- gaseous Si(NMe2)3(OEt), name: tris(dimethylamino)(ethoxy)silane: B2GP-PLYP-D3(BJ)//ωB97X-D3(BJ) (remark: not checked against measurements) vertical IE 7.91 eV, first adiabatic ionization energy 7.16 eV
- gaseous BMe2, name: dimethylboron: r2SCAN-D4//ωB97X-D3(BJ) (remark: not checked against measurements) vertical IE 7.39 eV, adiabatic electron affinity -0.15 eV, anion VDE 0.08 eV
- gaseous FeF3, name: iron trifluoride: PBE0-D3(BJ)//ωB97X-D3(BJ) (remark: not checked against measurements) vertical IE 13.17 eV, first adiabatic ionization energy 12.53 eV, vertical electron affinity (VEA) 2.95 eV, adiabatic electron affinity 3.25 eV, anion VDE 3.68 eV
- gaseous BEt3, name: triethylborane: r2SCAN-D4//ωB97X-D3(BJ) (remark: this method's mean absolute error is over its lab check's limit) vertical IE 9.42 eV
- gaseous CH3I, name: iodomethane: B2GP-PLYP-D3(BJ)//ωB97X-D3(BJ) vertical IE 9.38 eV, first adiabatic ionization energy 9.31 eV
- gaseous ZnEtF, name: ethylfluorozinc: B2GP-PLYP-D3(BJ)//ωB97X-D3(BJ) vertical IE 10.54 eV
- gaseous SiH3Br, name: bromosilane: B2GP-PLYP-D3(BJ)//ωB97X-D3(BJ) vertical IE 10.82 eV, first adiabatic ionization energy 10.49 eV
- gaseous ZrCpH2, name: (cyclopentadienyl)dihydridozirconium: r2SCAN-D4//ωB97X-D3(BJ) (remark: not checked against measurements) vertical IE 6.64 eV, first adiabatic ionization energy 6.28 eV, vertical electron affinity (VEA) 0.53 eV, adiabatic electron affinity 0.77 eV, anion VDE 0.91 eV
- gaseous WF2Cl2, name: dichlorodifluorotungsten: B2GP-PLYP-D3(BJ)//ωB97X-D3(BJ) (remark: not checked against measurements) vertical IE 8.50 eV, first adiabatic ionization energy 8.11 eV, adiabatic electron affinity 2.53 eV, anion VDE 2.91 eV
- gaseous WClBr, name: bromochlorotungsten: B2GP-PLYP-D3(BJ)//ωB97X-D3(BJ) (remark: not checked against measurements; a ground state's spin is unsure) vertical IE 8.05 eV, first adiabatic ionization energy 7.83 eV, vertical electron affinity (VEA) 1.81 eV
- gaseous W(PF3), name: (trifluorophosphine)tungsten: CCSD(T)//ωB97X-D3(BJ) (remark: not checked against measurements; includes a large, rough spin-orbit shift; a ground state's spin is unsure) vertical IE 7.33 eV, first adiabatic ionization energy 6.80 eV
- gaseous GaF3, name: gallium trifluoride: B2GP-PLYP-D3(BJ)//ωB97X-D3(BJ) vertical IE 14.90 eV
- gaseous Rh(Me-amd)2, name: bis(N,N'-dimethylacetamidinato)rhodium: PBE0-D3(BJ)//ωB97X-D3(BJ) (remark: not checked against measurements) vertical IE 6.24 eV, vertical electron affinity (VEA) 0.25 eV, adiabatic electron affinity 0.44 eV, anion VDE 0.66 eV
- gaseous RhCl(CO), name: carbonylchlororhodium: CCSD(T)//ωB97X-D3(BJ) (remark: not checked against measurements; a ground state's spin is unsure) vertical IE 9.72 eV, first adiabatic ionization energy 9.16 eV, vertical electron affinity (VEA) 2.72 eV, adiabatic electron affinity 2.93 eV
- gaseous P(OH)3, name: trihydroxyphosphine: PBE0-D3(BJ)//ωB97X-D3(BJ) (remark: not checked against measurements) vertical IE 9.74 eV, first adiabatic ionization energy 8.67 eV, adiabatic electron affinity for forming the anion as weakly bound fragments 0.17 eV, VDE (fragmented anion, loosely held together) 1.16 eV
- gaseous Ga(EtCp), name: (ethylcyclopentadienyl)gallium: r2SCAN-D4//ωB97X-D3(BJ) (remark: not checked against measurements) vertical IE 8.32 eV, first adiabatic ionization energy 7.81 eV
- gaseous Mo(NtBu)F, name: (tert-butylimido)fluoromolybdenum: ωB97M-V//ωB97X-D3(BJ) (remark: not checked against measurements) vertical IE 7.75 eV, first adiabatic ionization energy 7.46 eV, vertical electron affinity (VEA) 1.13 eV, adiabatic electron affinity 1.22 eV, anion VDE 1.24 eV
- gaseous Ga(MeCp)Me, name: methyl(methylcyclopentadienyl)gallium: ωB97M-V//ωB97X-D3(BJ) (remark: not checked against measurements) vertical IE 6.72 eV, first adiabatic ionization energy 5.21 eV, vertical electron affinity (VEA) 0.74 eV, adiabatic electron affinity including structural rearrangement of the anion 1.63 eV, vertical photodetachment energy of the anion in its rearranged form 2.37 eV
- gaseous WO2S, name: dioxosulfidotungsten: CCSD(T)//ωB97X-D3(BJ) (remark: not checked against measurements) vertical IE 9.85 eV, first adiabatic ionization energy 9.61 eV, vertical electron affinity (VEA) 3.25 eV, adiabatic electron affinity 3.56 eV, anion VDE 4.05 eV
- gaseous SiH2, name: silylene: ωB97M-V//ωB97X-D3(BJ) vertical IE 9.44 eV, first adiabatic ionization energy 9.05 eV, adiabatic electron affinity 0.98 eV
- gaseous Ir(hfac)(C2H4), name: (ethylene)(hexafluoroacetylacetonato)iridium: PBE0-D3(BJ)//ωB97X-D3(BJ) (remark: not checked against measurements) vertical IE 7.77 eV, first adiabatic ionization energy 7.68 eV, vertical electron affinity (VEA) 1.48 eV, adiabatic electron affinity 2.04 eV, anion VDE 2.38 eV
- gaseous Ge(GeH3)Cl3, name: trichloro(germyl)germane: r2SCAN-D4//ωB97X-D3(BJ) (remark: this method's mean absolute error is over its lab check's limit) vertical IE 10.18 eV
- gaseous AsF2Br, name: bromodifluoroarsine: r2SCAN-D4//ωB97X-D3(BJ) (remark: this method's mean absolute error is over its lab check's limit) vertical IE 11.01 eV
- gaseous [CuF]2, name: copper monofluoride dimer: PBE0-D3(BJ)//ωB97X-D3(BJ) (remark: the double hybrid and the other functionals disagree) vertical IE 9.21 eV